Calculated properties

HSEsol run on rock-salt vanadium mononitride, at 4 GPa finished: calculated electronic band gap = 0.00 eV; vs experiment: VN (NaCl type, Fm-3m) at ambient pressure: band gap = 0 eV (a metal, no gap)
HSEsol run on LaC2 (space group Fm-3m) finished: calculated electronic band gap = 0.00 eV; vs experiment: LaC2 (tI6 (CaC2 type), I4/mmm): band gap = 0 eV (a metal, no gap)
rev-vdW-DF2 run on S (space group Pnnm) finished: calculated electronic band gap = 1.94 eV; vs experiment: S (Fddd): band gap = 2.65 eV (298 K)
LDA run on ordered In0.5Ga0.5P (space group P3m1, No. 156) finished: calculated electronic band gap = 0.54 eV; vs experiment: In0.5Ga0.5P (alloy): band gap = 1.99 eV (13 K, direct)
r2SCAN+rVV10 run on Fe7Co (space group Fm-3m) finished: calculated electronic band gap = 0.00 eV
PBEsol run on ordered W0.5Mo0.5Pd2 (space group P4/mmm, No. 123), under +1.5% shear between [001] and [110] finished: calculated electronic band gap = 0.00 eV
DD-PBE0 run on gold cyanide (space group R3m, No. 160) finished: calculated electronic band gap = 4.48 eV
optPBE-vdW run on ordered W1.5Mo1.5Pt (space group P-4m2, No. 115), (001) in-plane biaxial strain of +2.4% finished: calculated electronic band gap = 0.00 eV